- P₆Pm₂Sr₃U (C2/m): r²SCAN+rVV10 shifted to the HSE06 gap (remark: 4f levels left out) calculated onset above band gap 0.06 eV, onset of direct absorption at 10 per μm 1.64 eV, direct absorption at 589 nm 29 per μm, efficiency of an ideal solar cell 0.5 μm thick by direct absorption 30.7 %
- MnRh₄Sc₃ (R3̄m): r²SCAN log moment slope with log volume 0.44, hydrostatic bulk modulus 154 GPa
- Cl₈Ga₂LiRb (R3̄): r²SCAN+rVV10 shifted to the HSE06 gap onset of direct absorption at 1 per μm 6.10 eV, calculated onset above band gap 0.01 eV, onset of direct absorption at 10 per μm 6.46 eV, direct absorption at 589 nm 0.00 per μm, efficiency of an ideal solar cell 0.5 μm thick by direct absorption 0.0 %
- AlMn₃Ru₄ (Pmmm): r²SCAN field gradient Vzz (Al) -0.49 ×10²¹ V/m², field gradient's asymmetry (Al) 0.83, quadrupole coupling size (Al) 1.74 MHz, highest NQR line (Al) 0.474 MHz